{"compound": "Rh2ScSi", "space_group": "Cmcm", "method": "r2SCAN meta-GGA", "mean atoms-in-molecules (AIM) charge on Sc [e]": 1.61, "mean atoms-in-molecules (AIM) charge on Rh [e]": -1.05, "mean atoms-in-molecules (AIM) charge on Si [e]": 0.50}
{"compound": "Sn2CoSc2", "space_group": "C2/m", "method": "r2SCAN meta-GGA", "mean atoms-in-molecules (AIM) charge on Sc [e]": 1.50, "mean atoms-in-molecules (AIM) charge on Co [e]": -1.01, "mean atoms-in-molecules (AIM) charge on Sn [e]": -0.99}
{"compound": "AmTe2O5Br", "space_group": "I4/mmm", "method": "r²SCAN+rVV10", "mean atoms-in-molecules (AIM) charge on Am [e]": 2.18, "mean atoms-in-molecules (AIM) charge on Te [e]": 2.36, "mean atoms-in-molecules (AIM) charge on Br [e]": -0.66, "mean atoms-in-molecules (AIM) charge on O [e]": -1.25}
{"compound": "MgCa5Cl12", "space_group": "C2/m", "method": "r²SCAN+rVV10", "mean atoms-in-molecules (AIM) charge on Ca [e]": 1.59, "mean atoms-in-molecules (AIM) charge on Mg [e]": 1.75, "mean atoms-in-molecules (AIM) charge on Cl [e]": -0.81}
{"compound": "C7H12N12O4S", "space_group": "P-1", "method": "r²SCAN+rVV10", "mean atoms-in-molecules (AIM) charge on C [e]": 0.63, "mean atoms-in-molecules (AIM) charge on H [e]": 0.35, "mean atoms-in-molecules (AIM) charge on O [e]": -0.92, "mean atoms-in-molecules (AIM) charge on N [e]": -0.51, "mean atoms-in-molecules (AIM) charge on S [e]": 1.26}
{"compound": "Al2MgSiN4", "space_group": "I-42m", "method": "r2SCAN meta-GGA", "mean atoms-in-molecules (AIM) charge on Mg [e]": 1.69, "mean atoms-in-molecules (AIM) charge on Al [e]": 2.48, "mean atoms-in-molecules (AIM) charge on Si [e]": 3.15, "mean atoms-in-molecules (AIM) charge on N [e]": -2.45}
{"compound": "Mo3Ba4O10", "space_group": "C2/m", "method": "r²SCAN+U", "mean atoms-in-molecules (AIM) charge on Ba [e]": 1.56, "mean atoms-in-molecules (AIM) charge on Mo [e]": 2.29, "mean atoms-in-molecules (AIM) charge on O [e]": -1.31}
{"compound": "AlNi4Ce", "space_group": "Cmmm", "method": "r2SCAN meta-GGA", "mean atoms-in-molecules (AIM) charge on Ce [e]": 1.41, "mean atoms-in-molecules (AIM) charge on Ni [e]": -0.78, "mean atoms-in-molecules (AIM) charge on Al [e]": 1.70}